Computed values

## non-crystalline InGaZnO₄ formed by cooling at 270 kelvin per picosecond, Zn atom (bonded to 4 O; 3.61 Å from the defect) at interstitial H (charge +1; as a hydroxyl; nearest metals Zn at 2.4 Å, Zn at 2.5 Å, Ga at 2.6 Å, In at 2.8 Å and Zn at 2.8 Å)
DFT (r2SCAN) results
remark: not checked against measurements; a learned potential made the glass; includes a lasting rearrangement of the glass; without the cell's charged background, about 0.2 eV higher per unit of positive charge; with the core hole its sign may differ
Zn 1s binding energy shift without final-state effects, relative to the Zn average in the defect-free film: -0.01 eV
initial-state Zn 1s core-level binding energy shift relative to the same atom in the defect-free structure: 0.01 eV